Relaxed structures from a DFT study of the etch step (*Si)2(*SiBr)SiBr + HF(g) → (*Si)2SiBrF + *SiHBr (HF breaking the Si-Si dimer bond) on Si(100)-(2×1), with one Br on each dimer atom

They can include metastable forms, forms that only their symmetry keeps from distorting, and reference structures, such as a clean host or a free molecule. Many lattices were held, and may come from another functional. Learned potentials proposed many of the starting structures, and made any amorphous part.

A slab (8 Br, 1 F, 17 H and 56 Si atoms), relaxed in r2SCAN+rVV10 with the first 32 atoms held:
82
Lattice="10.8715 0 0 0 10.8715 0 0 0 27.5" pbc="T T F"
H 0.806 0.806 6.004
H 6.24 0.804 6
H 1.912 1.912 6.004
H 7.349 1.914 6
H 3.524 3.524 6.004
H 8.958 3.522 6
H 4.63 4.63 6.004
H 10.067 4.632 6
H 0.804 6.24 6
H 6.242 6.242 6.004
H 1.914 7.349 6
H 7.348 7.348 6.004
H 3.522 8.958 6
H 8.959 8.959 6.004
H 4.632 10.067 6
H 10.066 10.066 6.004
Si 0 0 6.927
Si 5.436 0 6.927
Si 2.718 2.718 6.927
Si 8.154 2.718 6.927
Si 0 5.436 6.927
Si 5.436 5.436 6.927
Si 2.718 8.154 6.927
Si 8.154 8.154 6.927
Si 4.077 1.359 8.286
Si 9.513 1.359 8.286
Si 1.359 4.077 8.286
Si 6.795 4.077 8.286
Si 4.077 6.795 8.286
Si 9.513 6.795 8.286
Si 1.359 9.513 8.286
Si 6.795 9.513 8.286
Si 8.132 0.021 9.64
Si 5.458 2.695 9.641
Si 10.849 2.74 9.64
Si 8.176 5.413 9.64
Si 2.695 5.458 9.64
Si 0.022 8.131 9.641
Si 5.414 8.176 9.641
Si 2.74 10.849 9.64
Si 1.358 1.358 10.916
Si 4.076 4.076 10.916
Si 6.795 6.794 10.917
Si 9.511 9.511 10.917
Si 6.794 1.358 11.074
Si 9.512 4.076 11.074
Si 1.358 6.794 11.074
Si 4.076 9.512 11.075
Si -0.001 -0.001 12.235
Si 2.717 2.717 12.236
Si 5.434 5.435 12.236
Si 8.153 8.152 12.238
Si 8.154 2.715 12.469
Si 10.87 5.436 12.471
Si 2.716 8.154 12.471
Si 5.436 10.87 12.471
Si 9.579 1.291 13.717
Si 4.007 1.42 13.717
Si 1.42 4.008 13.716
Si 6.731 4.143 13.715
Si 4.145 6.732 13.716
Si 9.446 6.86 13.72
Si 6.86 9.445 13.72
Si 1.29 9.578 13.717
Si 2.209 0.501 14.928
Si 0.502 2.211 14.929
Si 4.926 3.225 14.913
Si 3.219 4.933 14.916
Si 7.649 5.938 14.928
Si 5.941 7.648 14.931
Si 10.366 8.658 14.929
Si 8.658 10.367 14.927
Br 8.134 0.024 17.017
Br 5.416 2.72 17.031
Br 10.86 2.735 17.022
Br 2.725 5.436 17.027
Br 8.14 5.412 17.026
Br 0.013 8.135 17.021
Br 5.434 8.136 17.032
Br 2.728 10.846 17.019
H 5.136 4.964 18.471
F 5.328 5.335 19.299

A slab (8 Br, 1 F, 17 H and 56 Si atoms), relaxed in r2SCAN+rVV10 with the first 32 atoms held:
82
Lattice="10.8715 0 0 0 10.8715 0 0 0 27.5" pbc="T T F"
H 0.806 0.806 6.004
H 6.24 0.804 6
H 1.912 1.912 6.004
H 7.349 1.914 6
H 3.524 3.524 6.004
H 8.958 3.522 6
H 4.63 4.63 6.004
H 10.067 4.632 6
H 0.804 6.24 6
H 6.242 6.242 6.004
H 1.914 7.349 6
H 7.348 7.348 6.004
H 3.522 8.958 6
H 8.959 8.959 6.004
H 4.632 10.067 6
H 10.066 10.066 6.004
Si 0 0 6.927
Si 5.436 0 6.927
Si 2.718 2.718 6.927
Si 8.154 2.718 6.927
Si 0 5.436 6.927
Si 5.436 5.436 6.927
Si 2.718 8.154 6.927
Si 8.154 8.154 6.927
Si 4.077 1.359 8.286
Si 9.513 1.359 8.286
Si 1.359 4.077 8.286
Si 6.795 4.077 8.286
Si 4.077 6.795 8.286
Si 9.513 6.795 8.286
Si 1.359 9.513 8.286
Si 6.795 9.513 8.286
Si 8.132 0.021 9.64
Si 5.458 2.695 9.641
Si 10.85 2.74 9.64
Si 8.176 5.414 9.64
Si 2.696 5.458 9.64
Si 0.022 8.131 9.641
Si 5.414 8.176 9.64
Si 2.741 10.849 9.641
Si 1.359 1.359 10.917
Si 4.077 4.077 10.916
Si 6.796 6.796 10.916
Si 9.512 9.512 10.917
Si 6.795 1.358 11.074
Si 9.513 4.077 11.074
Si 1.359 6.795 11.075
Si 4.077 9.513 11.075
Si 0.001 0 12.236
Si 2.718 2.718 12.237
Si 5.435 5.437 12.235
Si 8.153 8.154 12.238
Si 8.156 2.716 12.469
Si 0 5.436 12.471
Si 2.718 8.154 12.471
Si 5.438 10.87 12.472
Si 9.58 1.291 13.718
Si 4.009 1.422 13.717
Si 1.421 4.008 13.718
Si 6.733 4.145 13.712
Si 4.146 6.731 13.717
Si 9.448 6.862 13.718
Si 6.861 9.445 13.721
Si 1.293 9.579 13.717
Si 2.212 0.502 14.928
Si 0.503 2.21 14.93
Si 4.929 3.228 14.911
Si 3.22 4.933 14.919
Si 7.651 5.94 14.926
Si 5.941 7.648 14.932
Si 10.369 8.659 14.928
Si 8.659 10.367 14.927
Br 8.139 0.018 17.02
Br 5.446 2.714 17.022
Br 10.857 2.727 17.024
Br 2.723 5.441 17.026
Br 8.152 5.417 17.022
Br 0.018 8.137 17.02
Br 5.434 8.135 17.033
Br 2.738 10.848 17.018
H 5.209 4.882 18.456
F 5.37 5.281 19.278

A slab (8 Br, 1 F, 17 H and 56 Si atoms), relaxed in r2SCAN+rVV10 with the first 32 atoms held:
82
Lattice="10.8715 0 0 0 10.8715 0 0 0 27.5" pbc="T T F"
H 0.806 0.806 6.004
H 6.24 0.804 6
H 1.912 1.912 6.004
H 7.349 1.914 6
H 3.524 3.524 6.004
H 8.958 3.522 6
H 4.63 4.63 6.004
H 10.067 4.632 6
H 0.804 6.24 6
H 6.242 6.242 6.004
H 1.914 7.349 6
H 7.348 7.348 6.004
H 3.522 8.958 6
H 8.959 8.959 6.004
H 4.632 10.067 6
H 10.066 10.066 6.004
Si 0 0 6.927
Si 5.436 0 6.927
Si 2.718 2.718 6.927
Si 8.154 2.718 6.927
Si 0 5.436 6.927
Si 5.436 5.436 6.927
Si 2.718 8.154 6.927
Si 8.154 8.154 6.927
Si 4.077 1.359 8.286
Si 9.513 1.359 8.286
Si 1.359 4.077 8.286
Si 6.795 4.077 8.286
Si 4.077 6.795 8.286
Si 9.513 6.795 8.286
Si 1.359 9.513 8.286
Si 6.795 9.513 8.286
Si 8.131 0.022 9.64
Si 5.457 2.696 9.64
Si 10.851 2.739 9.64
Si 8.177 5.413 9.64
Si 2.696 5.458 9.64
Si 0.022 8.131 9.64
Si 5.414 8.176 9.64
Si 2.74 10.85 9.641
Si 1.359 1.358 10.918
Si 4.076 4.077 10.917
Si 6.796 6.795 10.914
Si 9.512 9.512 10.917
Si 6.795 1.359 11.074
Si 9.514 4.076 11.074
Si 1.359 6.795 11.074
Si 4.077 9.512 11.074
Si 2.718 2.717 12.237
Si 5.435 5.438 12.233
Si 8.153 8.152 12.236
Si -0.001 10.87 12.237
Si 5.435 0 12.47
Si 8.156 2.716 12.47
Si 0.001 5.434 12.471
Si 2.716 8.155 12.47
Si 9.579 1.292 13.718
Si 4.008 1.421 13.718
Si 1.425 4.01 13.719
Si 6.724 4.137 13.71
Si 4.14 6.728 13.715
Si 9.449 6.861 13.717
Si 6.864 9.45 13.716
Si 1.29 9.578 13.719
Si 2.211 0.502 14.929
Si 0.504 2.213 14.929
Si 4.929 3.22 14.923
Si 3.222 4.932 14.927
Si 7.641 5.94 14.908
Si 5.938 7.652 14.918
Si 10.365 8.658 14.931
Si 8.659 10.368 14.931
Br 8.14 0.019 17.023
Br 5.454 2.723 17.021
Br 10.856 2.74 17.021
Br 8.143 5.421 17.023
Br 2.742 5.455 17.025
Br 0.013 8.129 17.022
Br 5.447 8.151 17.028
Br 2.733 10.847 17.02
H 5.94 5.657 18.374
F 5.485 5.499 19.168

A slab (8 Br, 1 F, 17 H and 56 Si atoms), relaxed in r2SCAN+rVV10 with the first 32 atoms held:
82
Lattice="10.8715 0 0 0 10.8715 0 0 0 27.5" pbc="T T F"
H 0.806 0.806 6.004
H 6.24 0.804 6
H 1.912 1.912 6.004
H 7.35 1.914 6
H 3.524 3.524 6.004
H 8.958 3.522 6
H 4.63 4.63 6.004
H 10.067 4.632 6
H 0.804 6.24 6
H 6.242 6.242 6.004
H 7.348 7.348 6.004
H 1.914 7.35 6
H 3.522 8.958 6
H 8.959 8.959 6.004
H 4.632 10.067 6
H 10.066 10.066 6.004
Si 0 0 6.927
Si 5.436 0 6.927
Si 2.718 2.718 6.927
Si 8.154 2.718 6.927
Si 0 5.436 6.927
Si 5.436 5.436 6.927
Si 2.718 8.154 6.927
Si 8.154 8.154 6.927
Si 4.077 1.359 8.286
Si 9.513 1.359 8.286
Si 1.359 4.077 8.286
Si 6.795 4.077 8.286
Si 4.077 6.795 8.286
Si 9.513 6.795 8.286
Si 1.359 9.513 8.286
Si 6.795 9.513 8.286
Si 8.136 0.018 9.638
Si 5.457 2.697 9.64
Si 10.862 2.744 9.642
Si 8.166 5.425 9.632
Si 0.025 8.129 9.646
Si 5.41 8.164 9.642
Si 2.729 10.86 9.632
Si 2.697 5.457 9.654
Si 1.376 1.373 10.936
Si 4.082 4.071 10.933
Si 6.78 6.777 10.935
Si 9.513 9.511 10.921
Si 9.536 4.12 11.044
Si 4.035 9.49 11.043
Si 6.798 1.358 11.063
Si 1.359 6.796 11.093
Si 0.014 -0.001 12.233
Si 8.153 8.138 12.235
Si 2.744 2.722 12.28
Si 5.431 5.41 12.281
Si 8.201 2.746 12.398
Si 5.41 10.825 12.397
Si 10.863 5.46 12.504
Si 2.694 8.163 12.504
Si 4.02 1.321 13.694
Si 9.596 1.343 13.653
Si 1.419 4.011 13.743
Si 6.83 4.133 13.696
Si 4.142 6.736 13.743
Si 6.811 9.43 13.654
Si 9.448 6.918 13.778
Si 1.234 9.577 13.776
H 4.128 4.023 14.615
Si 8.527 10.5 14.796
Si 2.204 0.487 14.945
Si 0.505 2.209 14.942
Si 5.18 2.97 14.866
Si 7.664 5.949 14.946
Si 5.943 7.65 14.943
Si 10.205 8.82 14.994
Si 2.791 5.363 15.102
Br 1.369 6.767 16.086
F 3.348 4.817 16.504
Br 7.78 0.378 16.744
Br 0.04 2.743 17.045
Br 5.374 2.763 17.046
Br 8.201 5.414 17.032
Br 5.408 8.114 17.046
Br 2.732 10.806 17.028
Br 10.214 8.808 17.245
